Compound; Symmetry; System; Method; Remark; Computed band gap [eV]; expt.
CsKSiF2Br2Cl2; F222; -; r²SCAN; -; 4.3; -
HfAu4Hg; C2/m; -; PBEsol; -; 0.0; -
Li6SnSi2F18; P3; -; PBEsol+D3; -; 6.2; -
Ca2Pd; P-62m; (10-10) slab, film thickness 6.8 Å; HSE06; doubtful: the gap is so narrow that the bands may be crossed or inverted; 0.1; -
strontium pyrovanadate; -; (110)-oriented film, about 12 Å thick, orientation given in the ordered crystal's axes, with selenium in place of the outermost oxygen; HSE06; -; 3.2; -
ZrV2WN2; Pmma; -; PBEsol+DMFT; -; 0.0; -
NbRhNi2; Pmmn; (001) surface, 9.2 Å film; LDA; -; 0.0; -
Hg3STe2; Imm2; (100) slab, film thickness 8.9 Å; optPBE-vdW; -; 0.7; -
CsSrBiBr6; P312; (11-20) slab, film thickness 11.5 Å; HSE06; -; 3.7; -
Sc3Sb2Te; -; (010)-oriented film, t_film ≈ 12 Å, surface ∥ parent {110}_cubic, outermost Sb → Nb; optB88-vdW; -; 0.0; -
cubic calcium fluoride; -; (311) slab, film thickness 9.8 Å; PBEsol; -; 6.0; bulk CaF2 (Fm-3m): band gap = 12.0 eV (approximate value)
La3AgAl3Ge2; P-62m; (10-10) slab, film thickness 18.9 Å; HSE06; -; 0.0; -
TiCu2; Cmcm; (100) slab, film thickness 11.8 Å; r2SCAN+D3(BJ)-ATM; -; 0.0; -
Mg4Sc3Ag; P4/mmm; (110) slab, film thickness 7.4 Å; r²SCAN; -; 0.0; -
TaTi2Fe; Ama2; -; HSE06; -; 0.0; -
Ta4PtNi; P4/mcc; (101) slab, film thickness 5.9 Å; HSE06; -; 0.0; -